Calculated properties

Crystal  Symmetry  Functional  Remark  Energy of mixing ΔE$_{mix}$ (reference states: GdAg and LiAg, both in space group Pm$\bar{3}$m) [meV/atom]
Ag$_{4}$Gd$_{3}$Li  Im$\bar{3}$m  WC  doubtful: it includes the strain energy of another functional's geometry  60.22
Li3GdAg4  Im-3m  LAK  doubtful: the cell and its end members may not have kept one structure  113.9